First-principles data

formula & symmetry & case & functional & remark & result \\
\hline
Sr7Pd2Ag2 & Imm2 & neutral Sr vacancy (next to 3 Ag and 2 Pd), 33-atom cell & optB88-vdW & doubtful: a label or description may not fit the structure that was computed & DOS within ~0.4 eV of EF 0.572 states/eV per atom \\
WRh3 & P63/mmc & sodium on the tungsten site (Na_W), 1/6 substitution & r2SCAN+SOC & - & DOS within ~0.4 eV of EF 0.710 states/eV per atom \\
L12 TaCo3 & Pm-3m & tungsten on the tantalum site (W_Ta), 12.5% W doping & DFT-LDA & - & DOS within ~0.4 eV of EF 1.069 states/eV per atom \\
Sc5CSe4 & I4/m & neutral carbon self-interstitial (C_i), supercell size: 30 atoms & AM05 & - & DOS within ~0.4 eV of EF 0.414 states/eV per atom \\
Ti2SiMoC4 & P3m1 & germanium on the carbon site (Ge_C) (next to 1 Si and 3 Ti), 1/16 substitution & SG4 & - & DOS within ~0.4 eV of EF 0.419 states/eV per atom \\
MgCd3B8 & P6/mmm & - & LAK & - & DOS within ~0.4 eV of EF 0.201 states/eV per atom \\
Mg3Al13 & Amm2 & neutral aluminum on the magnesium site (Al_Mg) (next to 11 Al and 1 Mg), supercell size: 32 atoms & AM05 & doubtful: the k-mesh, or the interpolation on it, may be too coarse & DOS within ~0.4 eV of EF 0.347 states/eV per atom \\
BaCoSi & P4/nmm & neutral barium self-interstitial (Ba_i), supercell size: 24 atoms & TM & - & DOS within ~0.4 eV of EF 0.714 states/eV per atom; maximum atom-resolved spin moment 0.001 μ_B \\